First-principles data

HISS run on rhombohedral Ni3Ge2 (space group R-3m) finished: computed energy gap = 0.00 eV
PBEsol run on hexagonal ScNi5 (space group P6/mmm), manganese dopant on a nickel site (6-fold site), 6.67% Mn doping finished: a-axis lattice constant = 4.699 Å, c lattice constant = 3.919 Å, mean dopant-site bond length (CN = 6) = 2.411 Å, relative change in mean atomic volume = 1.297 %